DFT results

When ordered Si0.5Sn0.125Ge0.375 (Pm-3m, no. 221) is calculated with AM05 (remark: doubtful: it includes the strain energy of another functional's geometry), the mixing energy relative to SiSn and SiGe in the Fm-3m structure is 46.37 meV atom⁻¹.